First-principles data

When the gas-phase reaction Mo(EtCp)2H2 + H2 → Mo(EtCp)H3 + EtCpH is calculated with r²SCAN-D4//PBE0-D3(BJ) (remark: not checked against measurements; a ground state's spin is unsure), the enthalpy of reaction at 298 K is 313.8 kJ mol⁻¹.
We ran LDA on r²SCAN+rVV10 geometries on an unsupported 6-cation-layer (001) slab cleaved from ferroelectric o-ZrO2 (Pca21) (polar axis c, with 1 × (OH⁻ added on the positive face and H⁺ added on the negative face) per 27 Å² cell) (remark: not checked against measurements; rough, as the bare film leaves this phase) and found that its reaction energy relative to the bare film per pair of charges added to the surfaces, with uptake of H2O (negative if favorable) is -2.248 eV.
When thermal ALD of Ru on Ru(0001) from Ru(C6H6)(tmm), then O2, then CH3OH (doses: 10 Pa for 2 s then 100 Pa for 10 s then 100 Pa for 10 s, with 5 s purges, tmm: trimethylenemethane) is calculated with a mean-field microkinetic model on RPBE//rev-vdW-DF2 (worse than guessing on published processes) (remark: this model missed its lab check; the model has no sink for the precursor's carbon, so any that stays limits growth; etching; that may be false, as this functional puts deposition too far uphill; etching may be this functional's error), the net growth per cycle (GPC) of Ru at 400 °C is -1.1 atoms/nm².
We ran r²SCAN-D4//ωB97X-D3(BJ) on the gas-phase dissociation GeH2FCl → GeHFCl + H (remark: not checked against measurements) and found that its bond dissociation energy at 0 K is 3.32 eV.
When interstitial C at the coincidence interface of B20 CoSi(001) with Ta-terminated WC-type TaN(0001) (one solute atom per 1.54 nm², matched at 8:21 surface cells, rotated by 0°, TaN strained by -0.5% and -1.5%) is calculated with DFT-PBEsol (remark: the same calculation in r2SCAN missed its lab check; an idealized interface, with no sites tried inside the TaN; the interface was relaxed in a higher electronic state; a lower, rearranged form isn't counted; the conductor would break within itself first), the change in ideal work of separation per segregant atom, Rice-Wang thermodynamic model, segregant on the CoSi fracture surface (negative if embrittling) is 1.18 eV.
We ran ωB97X-D3(BJ) on gaseous NMe2⁺ (triplet, cation of: dimethylaminyl radical) (remark: a ground state's spin is unsure; the ion is taken intact, though it has a lower isomer) and found that its zero point energy (ZPE) is 2.068 eV.
We ran DFT-PBEsol on CoSi2 (Fm-3m) (fluorite-type structure, in shear on (111) along [-1-12], other stresses relaxed) (remark: not checked against measurements; in r2SCAN an instability sets in before the peak) and found that its engineering shear strain γ at the ideal shear strength is 35 %.
We ran r²SCAN on r²SCAN+rVV10 geometries on the adsorbed product of the step O-Ru(C5H5)* + H2 → O-RuH* + CpH (earlier: RuCp2 binds at O-H and loses Cp as CpH) on (101)-oriented α-cristobalite SiO2 with a single-silanol surface concentration of 4.9 × 10¹⁴ cm⁻² (coverage 0.61 per nm²) (remark: the product may have lower forms) and found that its E_vac(with adsorbate) − E_vac(without adsorbate) is 0.14 eV.
When HF2⁻-mediated Si–O bond scission in the SiO2 model cluster Si(OSiH3)2F-OSiH3 in water (3 further explicit waters, etchant at 1 mol/L, an alternative to the lowest path found, associative path) is calculated with r²SCAN-D4/SMD//B3LYP-D4 (remark: this method missed its lab check), the Δ‡G at 25 °C (greatest increase from the reactants or any preceding local minimum) is 41.9 kJ mol⁻¹.
We ran RPBE//rev-vdW-DF2 on CHCHC adsorbed on the Rh (111) facet (remark: the same calculation in rev-vdW-DF2 missed its lab check) and found that its formation energy relative to CH4(g) and H2(g) is 4.23 eV.
We ran r²SCAN on r²SCAN+rVV10 geometries on a C atom (in C6H14NSi; bonded to 3 H and C; one of 4 alike) of reacted SiH3(NiPr2) (split into C6H14NSi (on Ir) and 3 × H (on Ir)) on pristine Ir(111) (coverage 0.98 per nm²) (remark: other products may be lower; the hole is probably overscreened in this small cell; a charge-transfer final state, so the main line may lie higher) and found that its q_Bader(C) with the core hole (hole charge included) is -1.11 e and its Bader electron gain ΔN of the adsorbate in response to core ionization (overestimates the transferred charge) is 0.42.
We ran LAK on r²SCAN geometries on an O atom (bonded to 3 In and 1 Zn; 3.93 Å from the defect) at an O vacancy (charge +2; the missing O was bonded to 1 In and 3 Zn; nearest metals Zn at 2.0 Å, Zn at 2.0 Å, Zn at 2.3 Å, In at 2.7 Å and In at 3.3 Å) in amorphous In-Zn oxide (In:Zn = 2:1) (remark: such values missed their lab check; a learned potential made the glass) and found that its ¹⁷O quadrupolar coupling constant C_Q is -2.81 MHz.